{"formula": "Al2 Co2 Ge1 Si1", "sg": "Imma, no. 74", "xc": "HSE06 hybrid DFT", "remark": "doubtful: the cells may be in different spin or electronic states, so their differences needn't come from the stated change", "energy relative to the composition-weighted average of CoAlGe and CoAlSi in their P4/nmm forms [meV/atom]": -26.48}
{"formula": "Al4 Co4 Ge3 Si1", "sg": "I4mm, no. 107", "xc": "DFT (PBEsol)", "energy relative to the composition-weighted average of CoAlGe and CoAlSi in their P4/nmm forms [meV/atom]": 2.915, "Voigt-Reuss-Hill Poisson ratio ν_VRH": 0.279, "aggregate compressional wave velocity V_P [km s⁻¹]": 6.275, "isotropic aggregate V_S [km s⁻¹]": 3.474, "Debye temperature Θ_D from the average sound velocity [K]": 482.1}